| crystal | system | method | remark | result |
|---|---|---|---|---|
| fluorinated m-HfO2(001) with 7.6 bridging F/nm² | F atom (bonded to C; F-C 1.37 Å; one of 3 alike) of intact adsorbed hexafluoroacetylacetone (enol), coverage 0.95 per nm² | r2SCAN ΔSCF on r2SCAN+rVV10 geometries | its lab check passed, but had no case like this; one of several forms of this termination; the surface is metastable, as it has a lower form; at best metastable, as a reacted form is lower | F 1s BE (vs. E_vac of the adsorbate-free surface, one-point calibration to experiment) 693.00 eV |
| clean Cu(111) | F atom (bonded to Ga) of intact adsorbed GaF3, coverage 1.14 per nm² | PBEsol ΔSCF on r2SCAN+rVV10 geometries | its lab check passed, but had no case like this | F 1s binding energy (referenced to the Fermi level, calibrated to one measured line) 683.20 eV |
| β-Si3N4 (0001) surface without adsorbates | F atom (bonded to C; one of 6 alike) of intact adsorbed hexafluoroacetylacetone (enol), coverage 0.67 per nm² | PBEsol ΔSCF on r2SCAN+rVV10 geometries | its lab check passed, but had no case like this; the surface is metastable, as it has a lower form; at best metastable, as a reacted form is lower | F 1s BE (vs. E_vac of the adsorbate-free surface, one-point calibration to experiment) 693.47 eV |
| Al2O3/As-terminated In0.5Ga0.5As(001) | added F atom (bonded to 2 Al at 1.80 to 1.88 Å with an angle of 135°; 0.9 Å into the amorphous Al2O3 from the interface) at an O vacancy with added F (charge +1; 0.9 Å into the amorphous Al2O3 from the interface) in a stack | PBEsol ΔSCF on HSE06 geometries | atoms' shifts narrowly missed their lab check; one small model of the interface; the alloy is an ordered stand-in | F 1s BE referenced to the In0.5Ga0.5As VBM (calibrated to a single experimental peak) 688.12 eV |
| bare GaN(10-10) | F atom (bonded to Xe) of intact adsorbed XeF2, coverage 1.01 per nm² | HSE06 ΔSCF on r2SCAN+rVV10 geometries | its lab check passed, but had no case like this; at best metastable, as a reacted form is lower; less sure, as electrons probably drifted into a level that the hole pulls down | F 1s BE (vs. E_vac of the adsorbate-free surface, one-point calibration to experiment) 688.59 eV |
| amorphous SiO2 on amorphous InGaZnO4 (model 2) | added F atom (bonded to 1 Si at 1.62 Å; 0.3 Å into the amorphous InGaZnO4 from the interface) at an O vacancy with added H and F (charge +2; 0.9 Å into the amorphous InGaZnO4 from the interface) in a stack | PBEsol ΔSCF on HSE06 geometries | atoms' shifts narrowly missed their lab check; one small model of the interface | XPS binding energy of F 1s from the valence-band edge of amorphous InGaZnO4, with single-line calibration to experiment 686.27 eV |
| bare C54-TiSi2(001) | F atom (bonded to Ti of the surface) of reacted SiMe3F (split into C3H9Si (on Si and Ti) and F (on Ti)), coverage 0.64 per nm² | PBEsol ΔSCF on r2SCAN+rVV10 geometries | its lab check passed, but had no case like this; the thin slab distorts; the surface is metastable, as it has a lower form; other products may be lower | F 1s binding energy (referenced to the Fermi level, calibrated to one measured line) 683.88 eV |
| pristine Si0.5Ge0.5(100) with buckled dimers in a p(2×2) arrangement | F atom (bonded to Si of the surface; F-surface Si 1.62 Å) of reacted XeF2 (split into Xe (with no bond to the surface) and 2 × F (on Si)), coverage 0.82 per nm² | HSE06 ΔSCF on r2SCAN+rVV10 geometries | its lab check passed, but had no case like this; one random arrangement of the alloy; other products may be lower | F 1s BE (vs. E_vac of the adsorbate-free surface, one-point calibration to experiment) 689.91 eV |
| Si(100)-(2×1), with one NH2 and one H on each dimer, and every NH2 on the same side of the row | F atom (bonded to Si of the surface; one of 2 alike) of reacted XeF2 (split into Xe (with no bond to the surface) and 2 × F (on Si)), coverage 0.85 per nm² | r2SCAN ΔSCF on r2SCAN+rVV10 geometries | its lab check passed, but had no case like this; other products may be lower | F 1s BE (vs. E_vac of the adsorbate-free surface, one-point calibration to experiment) 689.89 eV |
| clean Al(111) | F atom (bonded to C; F-C 1.38 Å; one of 4 alike) of intact adsorbed hexafluorobutadiene, coverage 0.91 per nm² | PBEsol ΔSCF on r2SCAN+rVV10 geometries | its lab check passed, but had no case like this; at best metastable, as a reacted form is lower | F 1s binding energy (referenced to the Fermi level, calibrated to one measured line) 685.92 eV |
| HfO2/SiO2/Si0.75Ge0.25(001) (channel strained to Si) | added F atom (bonded to 2 Si at 1.78 to 1.81 Å with an angle of 157°; at the Si0.75Ge0.25/SiO2 interface at the channel's upper face) at an O vacancy with added F (charge +1; at the Si0.75Ge0.25/SiO2 interface at the channel's upper face) in a stack | HSE06 ΔSCF | atoms' shifts narrowly missed their lab check; one small model of the interface; the alloy is an ordered stand-in | F 1s BE referenced to the Si0.75Ge0.25 VBM (calibrated to a single experimental peak) 687.70 eV |
| clean bixbyite In2O3(111) surface | F atom (bonded to 2 In of the surface; F-surface In 2.21 to 2.30 Å) of reacted NF3 (split into NO (with O from the slab, on O) and 3 × F (on In)), coverage 0.56 per nm² | r2SCAN ΔSCF on r2SCAN+rVV10 geometries | its lab check passed, but had no case like this; other products may be lower | F 1s BE (vs. E_vac of the adsorbate-free surface, one-point calibration to experiment) 689.66 eV |